| Crystal | Space group | System | Method | Remark | Result |
|---|---|---|---|---|---|
| alpha-Al2O3 | - | H interstitial complexed with a C atom occupying an O lattice site (H_i–C_O), charge 0, spin 1/2, about C1 symmetry, nucleus: O with 4 Al at 1.87 to 1.99 Å, 2.7 Å from the atom with the most spin | DFT-HSE06 | - | ¹⁷O Fermi contact term -22.7 MHz; oxygen-17 anisotropic hyperfine constant b, defined by A∥ = a + 2b -6.41 MHz; ¹⁷O C_Q 2.29 MHz; EFG asymmetry parameter η 0.49; integrated spin magnetization in the atom's Voronoi volume 0.037 electrons; atomic s spin population ρ_s (PAW sphere) 0.003 electrons |
| low quartz (SiO2) | - | native O interstitial complexed with a Sn atom occupying a Si lattice site (O_i–Sn_Si), charge +2, spin 1, about C1 symmetry, nucleus: O with 2 Si at 1.61 to 1.62 Å, 2.82 Å from the atom with the most spin | DD-PBE0 on HSE06 geometries | - | ¹⁷O Fermi contact term -1.03 MHz; oxygen-17 anisotropic hyperfine constant b, defined by A∥ = a + 2b -1.01 MHz; ¹⁷O C_Q -5.48 MHz; integrated spin magnetization in the atom's Voronoi volume 0.007 electrons |
| baddeleyite-type HfO2 | - | H interstitial complexed with a N atom occupying an O lattice site (H_i–N_O), charge +1, spin 1/2, on the O site with 3 Hf at a mean 2.08 Å, about C1 symmetry, nucleus: O with 4 Hf at 2.16 to 2.30 Å and 1 H at 2.38 Å, 2.87 Å from the atom with the most spin | r2SCAN on HSE06 geometries | this charge is never the stable one; in a test radical the isotropic part was over 25% off the all-electron value | ¹⁷O Fermi contact term -5.41 MHz; oxygen-17 anisotropic hyperfine constant b, defined by A∥ = a + 2b -4.08 MHz |
| baddeleyite (ZrO2) | - | C interstitial (C_i), charge +3, spin 1/2, about C1 symmetry, nucleus: O with 1 C at 1.39 Å and 3 Zr at 2.26 to 2.32 Å, 1.39 Å from the atom with the most spin | r2SCAN on HSE06 geometries | this charge is never the stable one; in a test radical the isotropic part was over 25% off the all-electron value | ¹⁷O Fermi contact term -29.9 MHz; oxygen-17 anisotropic hyperfine constant b, defined by A∥ = a + 2b -13.5 MHz |
| InGaZnO4 | P2/m, #10 | Li atom occupying a Zn lattice site complexed with a F atom occupying an O lattice site (Li_Zn–F_O), Ga and Zn ordered in rows, charge +2, spin 1, on the O site with 3 In and 1 Zn at a mean 2.12 Å, about C1 symmetry, nucleus: O with 2 Ga at 1.86 to 2.11 Å and 2 Zn at 2.04 to 2.05 Å, 2.65 Å from the atom with the most spin | r2SCAN on HSE06 geometries | in a test radical the isotropic part was over 25% off the all-electron value | ¹⁷O Fermi contact term -3.04 MHz; oxygen-17 anisotropic hyperfine constant b, defined by A∥ = a + 2b -6.00 MHz |
| Si2N2O | Cmc21, #36 | Ti atom occupying a Si lattice site (Ti_Si), charge -2, spin 1, about C1 symmetry, nucleus: O with 1 Si at 1.57 Å and 1 Ti at 1.91 Å, 1.91 Å from the atom with the most spin | r2SCAN on HSE06 geometries | this charge is never the stable one; the ground state is unsure; in a test radical the isotropic part was over 25% off the all-electron value | ¹⁷O Fermi contact term 3.94 MHz; oxygen-17 anisotropic hyperfine constant b, defined by A∥ = a + 2b 0.50 MHz |
| hexagonal La2O3 | P-3m1, #164 | Al atom occupying a La lattice site (Al_La), charge +1, spin 1/2, about Cs symmetry, nucleus: O with 4 La at 2.38 to 2.44 Å, 2.96 Å from the atom with the most spin, mean of 2 alike | DFT-HSE06 | - | ¹⁷O Fermi contact term -2.12 MHz; oxygen-17 anisotropic hyperfine constant b, defined by A∥ = a + 2b -3.34 MHz; ¹⁷O C_Q -0.57 MHz; EFG asymmetry parameter η 0.19; integrated spin magnetization in the atom's Voronoi volume 0.017 electrons; PAW-sphere p spin population of the atom 0.017 electrons |
| quartz-type GeO2 | - | N atom occupying an O lattice site (N_O), charge 0, spin 1/2, about C1 symmetry, nucleus: O with 2 Ge at 1.74 to 1.75 Å, 2.84 Å from the atom with the most spin | DFT-HSE06 | - | ¹⁷O Fermi contact term -0.33 MHz; oxygen-17 anisotropic hyperfine constant b, defined by A∥ = a + 2b -2.53 MHz; ¹⁷O C_Q -7.44 MHz; EFG asymmetry parameter η 0.55; integrated spin magnetization in the atom's Voronoi volume 0.011 electrons; PAW-sphere p spin population of the atom 0.010 electrons |
| monoclinic Ga2O3 | - | H interstitial complexed with a missing Ga atom (H_i–v_Ga), charge -1, spin 1/2, on the Ga site with 4 O at a mean 1.84 Å, about Cs symmetry, nucleus: O with 4 Ga at 1.87 to 2.09 Å, 2.74 Å from the atom with the most spin, mean of 2 alike | DD-PBE0 on HSE06 geometries | - | ¹⁷O Fermi contact term -4.42 MHz; oxygen-17 anisotropic hyperfine constant b, defined by A∥ = a + 2b -4.66 MHz; ¹⁷O C_Q -2.32 MHz; integrated spin magnetization in the atom's Voronoi volume 0.024 electrons |
| ordered Hf0.5Zr0.5O2 | Pc, #7 | missing O atom complexed with an Al atom occupying a Zr lattice site (v_O–Al_Zr), polar orthorhombic phase, Hf and Zr in alternate (001) planes, charge +2, spin 1/2, on the O site with 2 Hf and 2 Zr at a mean 2.19 Å, about C1 symmetry, nucleus: O with 1 Al at 1.95 Å, 1 Hf at 2.34 Å and 1 Zr at 2.51 Å, with the most spin | DFT-HSE06 | - | ¹⁷O Fermi contact term -49.0 MHz; oxygen-17 anisotropic hyperfine constant b, defined by A∥ = a + 2b -120 MHz; ¹⁷O C_Q -12.9 MHz; EFG asymmetry parameter η 0.32; integrated spin magnetization in the atom's Voronoi volume 0.789 electrons; atomic s spin population ρ_s (PAW sphere) 0.012 electrons |
| bixbyite In2O3 | Ia-3 | interstitial N, charge 0, spin 1/2, about C1 symmetry, nucleus: O with 4 In at 2.14 to 2.25 Å, 2.78 Å from the atom with the most spin | PBEsol on HSE06 geometries | - | ¹⁷O Fermi contact term -8.16 MHz; oxygen-17 anisotropic hyperfine constant b, defined by A∥ = a + 2b -4.09 MHz; ¹⁷O C_Q 2.11 MHz; integrated spin magnetization in the atom's Voronoi volume 0.025 electrons |
| B4 ZnO | - | missing Zn atom complexed with a Si atom occupying a Zn lattice site (v_Zn–Si_Zn), charge +1, spin 1/2, about C1 symmetry, nucleus: O with 4 Zn at 1.96 to 1.99 Å, 3.01 Å from the atom with the most spin | DD-PBE0 on HSE06 geometries | - | ¹⁷O Fermi contact term -4.21 MHz; oxygen-17 anisotropic hyperfine constant b, defined by A∥ = a + 2b -6.11 MHz; ¹⁷O C_Q -0.61 MHz; integrated spin magnetization in the atom's Voronoi volume 0.033 electrons |